Calculated properties

Crystal  Case  Functional  Remark  Transition level above valence band of monoclinic HfO2 (+2/+1) [eV]  Transition level below conduction band of monoclinic HfO2 (+2/+1) [eV]  Transition level above valence band of amorphous SiO2 (+2/+1) [eV]  Transition level below conduction band of amorphous SiO2 (+2/+1) [eV]
interstitial H near the interface of monoclinic HfO2(001) on amorphous SiO2  0.2 Å into the amorphous SiO2 from interface 2, bonded to 1 O at charge +2, bonded to 1 Hf + 1 Si at charge -1  HSE  one site in one model; one charge is only metastable; this method missed its lab check  -0.34  6.02  0.28  7.20